With r2SCAN meta-GGA, we obtain for SmTiO₂N (Pmn2₁, #31) a modulus of elasticity in shear of 105 GPa and a Young's modulus E of 268 GPa.